{"compound": "Si(001)-2×1 with all other surface sites capped by Cl", "system": "band of the Si-Cl stretch of Cl bonded to Si (one mode per cell) at the reacting site after the step AsCl3(g) → AsCl2* + Cl* (at the two atoms of one dimer (bare Si and bare Si)), cell area 2.4 nm²", "method": "rev-vdW-DF2", "remark": "the product may have lower forms", "harmonic vibrational frequency [cm^-1]": 527}
{"compound": "Q³ α-cristobalite SiO2(101) surface (4.9 SiOH nm⁻²)", "system": "band of the Si-H stretch of SiH3 bonded to O (the higher in wavenumber of 2 such; 2 modes per cell) at the reacting site before the step O-SiH3* + H2O → O-SiH2(OH)* + H2 (earlier: SiH3(NiPr2) binds at O-H and loses NiPr2 as HNiPr2), cell area 1.6 nm²", "method": "GGA-PBEsol", "remark": "such values missed their lab check in r2SCAN+rVV10", "intensity-weighted band centre (harmonic) [cm^-1]": 2177}